Simulation summary

Pd impurity at a Σ19 [1-10](331) symmetric tilt GB in fcc Cu (Cu-site substitution at the loosest site, GB area per solute 1.11 nm²) was studied in r2SCAN (remark: this method missed its lab check), where its segregation energy relative to a substitutional site in bulk Cu (negative = favorable segregation) equals -0.10 eV.